First-principles data

Formula & Case & Functional & Remark & Isotropic ¹¹⁹Sn hyperfine coupling a [MHz] & Axial ¹¹⁹Sn hyperfine coupling b (A∥ = a + 2b) [MHz] \\
\hline
rutile SnO2 & Pt-for-Sn substitution (Pt_Sn), charge +1, spin 1/2, about D2h symmetry, nucleus: Sn with 6 O at 2.05 to 2.16 Å, 3.73 Å from the atom with the most spin, mean of 4 alike & HSE06 & the isotropic part lacks core polarization & 41.7 & 1.59 \\